DFT results

Q: What does PBE0-D3(BJ)/SMD//B3LYP-D4 give for the aqueous cleavage of the Si-O bond of SiF3-OSi(OH)3 (a cluster model of SiO2) by HF2⁻ (3 further explicit waters, etchant at 1 mol/L, associative path) (remark: this method missed its lab check)?
A: The ΔG(TS4) vs. separated reactants (Si–O cleavage, 25 °C) is -17.6 kJ mol⁻¹ and the free energy of the product complex with respect to the isolated reactants at 25 °C is -42.2 kJ mol⁻¹.

Q: What does r2SCAN-D4//ωB97X-D3(BJ) give for the gas-phase reaction Ru(C2H5)Cp(CO)2 + cyclo[NHSiH2NHSiH2] → Ru(NHSiH2NHSiH2CH2CH3)Cp(CO)2 (second reactant: a molecular model of a silazane ring of two Si; surface modeled: silicon nitride) (remark: not checked against measurements; a structure keeps a stray imaginary mode)?
A: The molar reaction enthalpy Δ_rH at T = 298 K is -24.5 kJ mol⁻¹.

Task: estimate the ωB97M-V//ωB97X-D3(BJ) result for F atom loss from gas-phase SeOF4⁻ to give SeOF3⁻ (remark: not checked against measurements).
Answer: D(0 K) 1.67 eV

Task: estimate the PBEsol ΔSCF on r2SCAN+rVV10 geometries result for a Ni atom (in C10H10Ni; bonded to 8 C) of reacted NiCp2 (inserted into a surface Si-Si bond) on Si(100)-(2×1), with one H on each dimer atom (coverage 0.85 per nm²) (remark: its lab check passed, but had no case like this; its calibration, in a metal, may not carry over; other products may be lower; less sure for a transition metal in a compound).
Answer: Ni 2p3/2 XPS peak position on a binding-energy scale zeroed at the adsorbate-free surface's vacuum level and calibrated with one measured line 858.17 eV

Task: estimate the HSE06+rVV10 on r2SCAN+rVV10 geometries result for an isolated Mo atom on suspended defect-free single-layer 2H-MoS2, strained 6% biaxially in tension (remark: not checked against measurements; may not be converged; a trap on the path costs more to leave; assumes that the spin changes freely).
Answer: through-sheet diffusion barrier from where the atom lands 0.22 eV

Q: What does HSE06 ΔSCF on r2SCAN geometries give for an O atom (of a hydroxyl; neighbours In at 2.14 Å (which has 6 O), In at 2.20 Å (6 O); H at 0.983 Å; 0.98 Å from the defect) at interstitial H (charge -1; as a hydroxyl; nearest metals Zn at 2.5 Å, In at 2.5 Å, In at 2.5 Å, In at 2.7 Å and Zn at 2.9 Å) in amorphous mixed oxide of indium, gallium and zinc in the atomic proportions 4:2:3 (remark: a learned potential made the glass; it may ionize in a larger cell; metals trap two of the electrons, and in HSE06 such forms are almost never as stable as charge +1; without the cell's charged background, about 0.2 eV higher per unit of positive charge)?
A: The O 1s chemical shift in binding energy, referenced to the average of all O sites in the defect-free film is 1.14 eV.

Task: estimate the r2SCAN+rVV10 result for 1L-NbOBr2 in the NbOI2-type phase (at -2% strain along the halogen-bridged axis with the other axis held, relaxed from a polar start) (remark: this method missed its lab check).
Answer: polar displacement of the metals along the metal-oxygen chain axis 0.113 Å

Task: estimate the r2SCAN+rVV10 result for an ordinary Si-Si bond near the interface between SiO2 and Si(001) (model 3) (1.6 Å into the Si from interface 1, total charge 0, reaction: Si-Si + H2 → Si-H + H-Si) (remark: one path at one site in one model; the reactants have a lower arrangement; not checked against measurements).
Answer: forward reaction barrier 1.55 eV and E_FS − E_IS -0.03 eV

Q: What does LAK ΔSCF on r2SCAN geometries give for an In atom (neighbours O at 2.04, 2.11, 2.18 and 2.28 Å; H at 1.84 Å; nearest metal Zn at 3.28 Å; 1.84 Å from the defect) at an O vacancy holding one H (charge +1; as H on metal; the missing O was bonded to 2 In, 1 Ga and 1 Zn; nearest metals In at 2.0 Å, In at 2.2 Å, Zn at 2.5 Å, Ga at 2.8 Å and Zn at 3.6 Å) in amorphous mixed oxide of indium, gallium and zinc in the atomic proportions 5:1:3 (remark: not checked against measurements; a learned potential made the glass; the structure isn't a minimum in HSE06; without the cell's charged background, about 0.2 eV higher per unit of positive charge)?
A: The In 3d chemical shift in binding energy, referenced to the average of all In sites in the defect-free film is 0.04 eV.

Task: estimate the optB88-vdW//rev-vdW-DF2 result for the reaction CH3CH2OH* → CH3CHOH* + H* on Ru(0001) precovered with 1.3 PhEt per nm² (1.59 nm² cell, PhEt: ethylbenzene) (remark: the same calculation in rev-vdW-DF2 missed its lab check on clean surfaces' barriers; the clean surface's cell may differ in width).
Answer: transition-state energy relative to that on the clean surface, both referenced to the gas phase 0.26 eV

Task: estimate the ωB97X-D3(BJ) result for gaseous CoF4 (name: cobalt tetrafluoride).
Answer: r(Co-F) (center to ligand) 1.717 angstrom, minimum F-Co-F angle 109 deg and maximum F-Co-F angle 110 deg

Task: estimate the HISS result for As on Hf's site in monoclinic HfO2 (P21/c) (net spin 1 μB at charge 0 and 0 μB at charge -1) (remark: one charge is never the lowest (negative U); such values missed their lab check).
Answer: vertical PL energy, conduction band electron captured by the defect at q = 0 2.83 eV and vertical absorption energy for exciting an electron from the defect at charge -1 to the conduction band 5.35 eV

Q: What does PBEsol give for Ni at the coincidence interface of Mo(110) with O-terminated α-quartz SiO2(0001) (one solute atom per 1.19 nm², matched at 17:6 surface cells, rotated by 4.7°, SiO2 strained by -0.9% and -4.3%) (remark: not checked against measurements; an idealized interface, with no sites tried inside the SiO2; the partner has distorted)?
A: The segregation energy at the most stable site, relative to a substitutional site in bulk Mo (negative = favorable segregation) is -1.46 eV.

Task: estimate the ωB97M-V//ωB97X-D3(BJ) result for the process e⁻ + GeH(OH)2 → GeH(OH)⁻ + OH (DEA, gas phase) (remark: not checked against measurements).
Answer: E_th (thermochemical, 0 K) 2.16 eV

Task: estimate the PBE0-D3(BJ)//ωB97X-D3(BJ) result for gaseous AlCl2(NEt2) (name: dichloro(diethylamido)aluminium).
Answer: vertical IP 8.47 eV

Q: What does r2SCAN on HSE06 geometries give for N on C's site next to a vacancy of Si in 4H-SiC (P63mc) (4H polytype, charge -1, spin 1, on the hexagonal site of C and the quasi-cubic site of Si, about Cs symmetry, nucleus: N with 3 Si at 1.76 to 1.77 Å, part of the defect, 3.46 Å from the atom with the most spin)?
A: The ¹⁴N quadrupole coupling constant e²qQ/h is -2.61 MHz and the local spin population from Voronoi analysis is 0.002 electrons.